With GGA-PBEsol, we obtain for Zn substituting for Pt in L12 NiPt3 (Pm-3m) (4.17% Zn) (remark: doubtful) a net spin moment of the cell of 8.821 μB.
With rev-vdW-DF2, we obtain for Ga replacing Si (site 4 of 4) in trigonal C5Si4Ta (P3m1) (sublattice concentration 1/28) a density of states within about 0.4 eV of the Fermi level of 0.198 states/eV per atom.
With GGA-PBE, we obtain for monoclinic Ge3Pb3Si4 (Cm) a lattice constant a of 7.379 Å, a lattice constant b of 4.301 Å, a lattice constant c of 17.58 Å, a density of 5.718 g/cm³, a mean distance to the nearest neighbour of 2.545 Å and a mean distance from Pb to its 4 nearest neighbours of 2.685 Å.
Calculations on hexagonal GePt6Si2 (P-6) with SCAN (remark: doubtful: it includes the strain energy of another functional's geometry) yield an energy of formation of -0.6 eV per atom.
Calculations on orthorhombic Cu3Ni (Pmmm) with GGA-PBE yield a mean Fermi velocity of 5.014 10⁵ m/s.
With GGA-PBEsol, we obtain for monoclinic Ge3TaTi2 (P2/c) a volume of 16 Å³ per atom.
Calculations on a fcc Co(110) slab (7.4 Å slab) with GGA-PBE yield a calculated band gap of 0.0 eV. In experiments on bulk Co (A1, Fm-3m), the band gap is 0 eV (metallic, no gap).
With LAK, we obtain for the (010) surface of Ta2O5 (Cmmm) (13.1 Å film) an electron affinity of 4.4 eV. Experiment gives Ta2O5 (phase not stated) an electron affinity of 3.3 eV.
With optB88-vdW, we obtain for a 2D form of rhombohedral ClINi (R3m) (number of layers: 2) a calculated band gap of 0.0 eV.
Calculations on a neutral N vacancy in hexagonal NZr (P63/mmc) (supercell size: 36 atoms) with GGA-PBEsol yield a density of states within about 0.4 eV of the Fermi level of 0.291 states/eV per atom.
Calculations on MnP-type NiSi with GGA-PBEsol yield an energy of formation of -0.6 eV per atom. Measurements on it find a formation enthalpy of -83.9 kJ/mol, or -0.435 eV/atom (298 K).
With DFT-LDA, we obtain for Ga6As3PN2 (P1) an energy of formation of -0.4 eV per atom.
Calculations on rhombohedral GeS2Sb2Te2 (R3m) with GGA-PBEsol yield a mean electron mass of 0.19 electron masses.
Calculations on Re2MoO9 (Cmmm) with GGA-PBE (remark: doubtful) yield a density of states within about 0.4 eV of the Fermi level of 0.308 states/eV per atom.
With PW91, we obtain for a C49-Si2Ti(001) slab (3.5 Å slab) (remark: doubtful: it includes the strain energy of another functional's geometry) a surface energy of 1.6 J/m².
With MACE-MPA-0 (machine-learned potential), we obtain for Ba2ZrSnO6 (Fm-3m) a volume of 15 Å³ per atom.